Computed values

According to RPA@PBEsol, Al3 Co4 Ta1 [P4/mmm, no. 123] (remark: doubtful: it includes the strain energy of another functional's geometry) has an energy of formation of -0.40 eV per atom.

Measurements on F3 V1 (R-3c) find a formation enthalpy of -319 kcal/mol, or -3.46 eV/atom (298 K). At the rVV10 level, F3 V1 [C2/m, no. 12] shows an energy of formation of -2.88 eV per atom.

At the rVV10 level, C4H6O4 [P21/c] shows an energy of formation of -0.63 eV per atom.

At the LDA level, Co3 Hf2 Y1 [P4/mmm, no. 123] (remark: doubtful: it includes the strain energy of another functional's geometry) shows an energy of formation of -0.36 eV per atom.

At the PET-MAD-S 1.6 (machine-learned potential) level, Au3 Fr1 K2 Sb2 [R-3m, no. 166] shows an energy of formation of -0.55 eV per atom.

At the RPA@r2SCAN level, Ag1 Hf1 Ti1 [I4mm, no. 107] shows an energy of formation of -0.06 eV per atom.

At the r2SCAN+rVV10 level, La3 Mg3 Ni1 Pd2 [P-62m, no. 189] shows an energy of formation of -0.49 eV per atom.

According to RPA@r2SCAN, As2 In3 P1 [P-3m1, no. 164] has an energy of formation of -0.08 eV per atom.

According to LDA, Bi2 Na2 O2 S1 Se1 [P4mm, no. 99] has an energy of formation of -1.18 eV per atom.

According to PBEsol, Al2 Ni3 Pd1 Ta2 [P3m1, no. 156] has an energy of formation of -0.47 eV per atom.

According to GAM, Hg5Se4Te [R3m] has an energy of formation of -0.06 eV per atom.

At the PBEsol level, Y2Mn2Ga2Si [C2/m] shows an energy of formation of -0.39 eV per atom.

According to SevenNet-0 (machine-learned potential), Ca2 O2 Se2 Zr1 [I4/mmm, no. 139] has an energy of formation of -2.43 eV per atom.

According to HSE06, S1 Sb1 Sc1 [P4/nmm, no. 129] (remark: doubtful: it includes the strain energy of another functional's geometry) has an energy of formation of -1.20 eV per atom.

According to r2SCAN, Y2S2Te [P-3m1] has an energy of formation of -2.17 eV per atom.

According to SOGGA, TiTaW4 [F-43m] has an energy of formation of 0.05 eV per atom.

According to PBEsol, CsTlRuBr6 [P42/mmc] has an energy of formation of -0.91 eV per atom.

According to PET-MAD-S 1.6 (machine-learned potential), ordered YSc0.5Ga0.5N2 [I-4m2, no. 119] has an energy of formation of -1.48 eV per atom.

According to r2SCAN, Mo4VN4 [I4/m] has an energy of formation of -0.48 eV per atom.

At the PBEsol level, Ag1 I1 O2 Sr2 [R-3m, no. 166] shows an energy of formation of -1.96 eV per atom.

At the HSE06 level, Co6NiGe2Si2 [P3m1] (remark: doubtful: it includes the strain energy of another functional's geometry) shows an energy of formation of -0.19 eV per atom.

At the PBEsol level, MgCdHg2Te4 [P3m1] shows an energy of formation of -0.36 eV per atom.

At the vdW-DF2 level, Ba2 O5 Sc2 [C2/m, no. 12] (remark: doubtful: it includes the strain energy of another functional's geometry) shows an energy of formation of -3.49 eV per atom.

According to r2SCAN, Sb1 Sc5 [Cmmm, no. 65] has an energy of formation of -0.35 eV per atom.

According to HSE06, Bi2AlSbTe6 [Pm] (remark: doubtful: it includes the strain energy of another functional's geometry) has an energy of formation of -0.26 eV per atom.

At the vdW-DF3-opt2 level, YCu2Si [Cmcm] shows an energy of formation of -0.47 eV per atom.

At the rSCAN level, ordered Mg0.5Cd0.5S0.75Se0.25 [R3m, no. 160] (remark: doubtful: it includes the strain energy of another functional's geometry) shows an energy of formation of -1.19 eV per atom.

At the rMS-RPBEl level, Hf1 In2 Rh4 Si1 [P4/mmm, no. 123] (remark: doubtful: it includes the strain energy of another functional's geometry) shows an energy of formation of -0.61 eV per atom.

According to r2SCAN, As3 Ga5 In1 Sb3 [Pmm2, no. 25] has an energy of formation of -0.29 eV per atom.

According to LDA, Al1 As2 Ga5 Sb4 [C2, no. 5] (remark: doubtful: it includes the strain energy of another functional's geometry) has an energy of formation of -0.19 eV per atom.

According to HSE06, ordered Zr0.5Ti0.25Hf0.25S2 [P-3m1, no. 164] (remark: doubtful: it includes the strain energy of another functional's geometry) has an energy of formation of -1.63 eV per atom.

At the PET-OMat-S (machine-learned potential) level, ordered Sc0.5Al2.5BN4 [P3m1, no. 156] shows an energy of formation of -1.13 eV per atom.